First-principles data

Calculations on a 2D sheet of HfSn$_{3}$S$_{4}$Se$_{4}$ (Cm) (2 layers thick) with r2SCAN+rVV10+SOC yield an ionization potential (IP) of 6.4 eV.
Calculations on CoInAgCu$_{2}$ (Cmcm) with PBEsol+DMFT yield a long-time d-shell moment in the paramagnet (maximum over sites) of 1.335 μB, a maximum equal-time d-shell moment of 1.736 μB and a quasiparticle mass renormalisation of 4.573.
With HSE06, we obtain for BiTaO$_{4}$ (Pnc2) a theoretical largest eigenvalue gap in the neighborhood of the Fermi level of 4.482 eV and a theoretical HOMO-LUMO gap of 4.482 eV. In experiments on BiTaO4 (phase not stated), the band gap is 2.7 eV.
With HISS, we obtain for Sc4AuSe3 (P2/c) a N(E) within ~0.4 eV of E$_{F}$ of 0.370 states/eV per atom.
With r2SCAN, we obtain for a (100) thin film of RuCuAl$_{4}$ (≈12 Å thick, Al → Ni substitution at the outermost Al sites) an electron work function of 4.7 eV.
With r2SCAN, we obtain for Sn3CdTe4 (Cmmm) a Debye temperature Θ$_{D}$ from the average sound velocity of 196.7 K.
Calculations on HfTi$_{3}$Mo$_{2}$C$_{4}$N$_{2}$ (C2) with HSE06 yield a theoretical bandgap of 0.0 eV.
With HISS, we obtain for TaMn$_{2}$Si (Fm-3m) a magnetic moment per atom of 0.2 Bohr magnetons per atom.
With HSE06, we obtain for Hg$_{2}$Zn$_{3}$Se$_{2}$STe$_{2}$ (Cm) a formation enthalpy of -0.5 eV per atom.
Calculations on a neutral Ag vacancy (5-fold site) in Ag3MnP2O8 (P-1) (42-atom cell) with HSE06 yield a theoretical largest eigenvalue gap in the neighborhood of the Fermi level of 2.120 eV, a theoretical HOMO-LUMO gap of 2.120 eV, a net spin magnetisation per cell of 11 μB and a largest local magnetic moment (spin contribution) of 3.502 μB.
Calculations on a neutral vacancy on the Mn sublattice (V_Mn) (10-fold site) in YMn8Fe4 (I4/mmm) (26-atom cell, from the pure elements) with HSE06 (remark: doubtful: it includes the strain energy of another functional's geometry) yield an energy of formation of 0.5 eV.
Calculations on Y$_{4}$ScAg$_{5}$ (P4/mmm) with HSE06 yield a N(E) within ~0.2 eV of E$_{F}$ of 0.519 states/eV per atom.
With PBEsol, we obtain for a (100) slab of Ca$_{3}$Mg$_{2}$Al$_{7}$ (C2/m) (13.8 Å thick film) a surface energy per unit area of 0.9 J/m^2.
With HSE06, we obtain for P substituting for S (site 2 of 3) in TiMn2S6 (P-3m1) (1 in 24) a net spin magnetisation per cell of 23.02 μB and a largest local magnetic moment (spin contribution) of 3.549 μB.
With PBEsol, we obtain for a (111) slab of ordered Ba$_{0.5}$Sr$_{0.5}$ (Fd-3m) (11.0 Å thick film) a N(E) within ~0.2 eV of E$_{F}$ of 1.680 states/eV per atom.
With GW (G0W0 from HSE06), we obtain for Cu$_{2}$HgSiS$_{4}$ (I-42m) a theoretical bandgap of 1.5 eV.
With HSE06, we obtain for Bi-site Ga in rhombohedral double perovskite Ba$_{2}$BiTaO$_{6}$ (1 of 4 replaced) an a-axis length of 6.012 Å, a c lattice constant of 14.66 Å, an average of the 6 shortest interatomic distances from the doping site of 2.210 Å and a relative variation of the volume per atom of -2.551 %.
With PET-MAD-S 1.6+D3(BJ) (machine-learned potential), we obtain for ZnCdSiF$_{8}$ (Cm) a formation enthalpy of -2.9 eV per atom.
With WC, we obtain for monoclinic Rb8SeSTe2 (#10) a cell volume per atom of 45 Å³/atom.
With r2SCAN, we obtain for the (010) surface of TmSeO3Cl (Pnma) (6.9 Å film) a largest local magnetic moment (spin contribution) of 1.881 μB.
With r2SCANh, we obtain for Pb substituting for Sn in BaAu2SnS4 (C2221) (1 in 4) a theoretical largest eigenvalue gap in the neighborhood of the Fermi level of 1.230 eV and a theoretical HOMO-LUMO gap of 1.230 eV.
Calculations on the neutral Ga vacancy (site 2 of 3) in InGa$_{3}$Al$_{2}$As$_{6}$ (Pm) (periodic cell with 48 atoms) with r2SCAN yield a mean radial shift ⟨Δr⟩ of the defect's first neighbours (negative if inward) of -0.140 Å and a max. displacement of host atoms of 0.223 Å.
With PBEsol, we obtain for B-site N in YRh$_{3}$B$_{2}$ (P6/mmm) (1 of 12 replaced) a N(E) within ~0.4 eV of E$_{F}$ of 0.378 states/eV per atom.
With r2SCAN, we obtain for a (10-10) slab of Mg$_{5}$Bi (R32) (9.6 Å thick film) a surface energy per unit area of 0.6 J/m^2.
With PET-MAD-S 1.6 (machine-learned potential), we obtain for a (100) slab of TlAsSe3 (P21) (19.1 Å film) a surface energy per unit area of 0.3 J/m^2.
With r2SCAN, we obtain for a (100) slab of tetragonal YOCl (5.8 Å thick film) an ionization potential (IP) of 6.2 eV.
With r2SCAN+SOC, we obtain for MoRh$_{4}$Pt$_{4}$ (I4/mmm) a N(E) within ~0.2 eV of E$_{F}$ of 0.970 states/eV per atom.
With PBEsol, we obtain for Yb$_{2}$PdIr$_{3}$ (R-3m) (remark: doubtful: two programs disagree under PBEsol) a N(E) within ~0.4 eV of E$_{F}$ of 4.577 states/eV per atom and a formation energy referenced to the Fd-3m phases of YbIr$_{2}$ and YbPd$_{2}$ of 33.70 meV per atom.
With PBEsol, we obtain for a (10-10) slab of Cs$_{5}$CuSb$_{2}$ (R-3m) (9.2 Å thick film) an electron work function of 1.6 eV.
With WC, we obtain for O-site F in BaIn$_{2}$O$_{4}$ (I4$_{1}$/amd) (1 of 16 replaced) (remark: doubtful: it includes the strain energy of another functional's geometry) a substitution energy E$_{sub}$ of -0.6 eV.
Calculations on Hf$_{6}$C$_{3}$N$_{2}$O (C2/m) with LDA yield a theoretical bandgap of 0.0 eV.
Calculations on InGaNAs (P3m1) with WC yield a N(E) within ~0.2 eV of E$_{F}$ of 0.102 states/eV per atom.